compound, system, functional, remark, result
bromine-passivated silicon (001) surface with 2×1 periodicity, "reaction H(g) + Br* → HBr(g) (abstraction by a radical) at a surface Si atom, periodic surface cell, 2.36 nm²", transition-state theory on HSE06-D3(BJ)//r²SCAN+rVV10, r2SCAN+rVV10 missed its lab check on barriers, log10 of the rate in s⁻¹ per unoccupied site for gas-phase reactant at 1 Torr crossing the barrier at 400 °C 4.5; log10 of the rate in s⁻¹ per unoccupied site for gas-phase reactant at 1 Torr crossing the barrier at 600 °C 4.9; log10 of the rate in s⁻¹ per unoccupied site for gas-phase reactant at 1 Torr crossing the barrier at 800 °C 5.1; log10 of the rate in s⁻¹ per unoccupied site for gas-phase reactant at 1 Torr crossing the barrier at 1000 °C 5.2
(101) surface of α-cristobalite SiO2 with 4.9 Q³ silanols per nm², "reaction O-GaMe2* + NH2 → O-GaMe(CH2)* + NH3 (hydrogen abstraction by a radical; following O-H* + GaMe3 → O-GaMe2* + CH4; the grafted Ga is bonded to one O and one OH of the surface), slab area 1.63 nm² per cell", transition-state theory on r²SCAN+rVV10, not checked against measurements; a lower path may exist; depends by tenths of an eV on whether the radical is hydrogen-bonded; depends on whether the radical takes a hydrogen bond, log10 of the gas-surface reaction rate per available site (s⁻¹) at a reactant partial pressure of 1 Torr and 100 °C 1.7; log10 of the gas-surface reaction rate per available site (s⁻¹) at a reactant partial pressure of 1 Torr and 200 °C 1.9; log10 of the gas-surface reaction rate per available site (s⁻¹) at a reactant partial pressure of 1 Torr and 300 °C 2.1; log10 of the gas-surface reaction rate per available site (s⁻¹) at a reactant partial pressure of 1 Torr and 400 °C 2.2; log10(k/s⁻¹) from the adsorbed state at 100 °C 4.9; log10(k/s⁻¹) from the adsorbed state at 200 °C 6.5
"clean, 2×1-reconstructed three-layer Ge film on Si(001)", "reaction Si2H6(g) → SiH3* + SiH3* (dissociative adsorption; the two halves go to the two atoms of one dimer) at whichever two nearby dimer atoms give the lowest path (bare Ge and bare Ge), periodic surface cell, 2.36 nm²", transition-state theory on rev-vdW-DF2//r²SCAN+rVV10, r2SCAN+rVV10 missed its lab check on barriers, log10 of the rate in s⁻¹ per unoccupied site for gas-phase reactant at 1 Torr crossing the barrier at 400 °C -2.9; log10 of the rate in s⁻¹ per unoccupied site for gas-phase reactant at 1 Torr crossing the barrier at 600 °C -1.8; log10 of the rate in s⁻¹ per unoccupied site for gas-phase reactant at 1 Torr crossing the barrier at 800 °C -1.0; log10 of the rate in s⁻¹ per unoccupied site for gas-phase reactant at 1 Torr crossing the barrier at 1000 °C -0.5; log10(k/s⁻¹) from the adsorbed state at 400 °C 4.4; log10(k/s⁻¹) from the adsorbed state at 600 °C 6.2